Computed values

Compound	System	Theory	Remark	Result
clean Si(111)-2×2 with adatoms	band of the scissor of PH2 bonded to Si (one mode per cell) at the reacting site after the step PH3(g) → PH2* + H* (at an adatom and the nearest rest atom (bare Si and bare Si)), simulation cell of 1.5 nm²	r²SCAN+rVV10	not checked against measurements; this method's intensities are noisy on Si and Ge, and weak ones by twofold or more; the product may have lower forms	out-of-plane IR intensity per cell 1.7 km/mol
α-cristobalite SiO2(101) with a single-silanol density of 4.9 nm⁻²	band of the antisymmetric N-C stretch of CH3 bonded to N (mixed with the skeletal bend at Si bonded to C, two N and O; the higher in wavenumber of 2 such; one mode per cell) at the reacting site after the step O-H* + SiMe2(NMe2)2 → O-SiMe(NMe2)2* + CH4, simulation cell of 1.6 nm²	GGA-PBEsol	not checked against measurements; the product may have lower forms; rough, from few k-points	infrared intensity per cell, sum of the two in-plane polarizations 41 km/mol